Calculated properties

Crystal & Space group & Case & Theory & Remark & Result \\
\hline
luzonite Ga$_{0.75}$Al$_{0.25}$As & P$\bar{4}$3m, #215 & B dopant on a Ga site, an ordered alloy, with the pure elements as reservoirs & r2SCAN with HSE06 band edges & not checked against measurements & defect formation energy at mid-gap 1.75 eV; stable charge state q at midgap E$_F$ 0.00 e \\
MgZn3Se4 & P-43m & interstitial Na, an ordered alloy, with the pure elements as reservoirs & HSE & a lower state may be missing; not checked against measurements & defect formation energy at mid-gap -0.19 eV; stable charge state q at midgap E$_F$ 1 e; formation energy (charge +1, Fermi level at VBM) -1.51 eV \\
ordered In$_{0.5}$Al$_{0.5}$P & P$\bar{4}$m2, #115 & Cr dopant on an In site, with the pure elements as reservoirs & rev-vdW-DF2 with HSE06 band edges & not checked against measurements & defect formation energy at mid-gap 1.12 eV; stable charge state q at midgap E$_F$ 0.00 e \\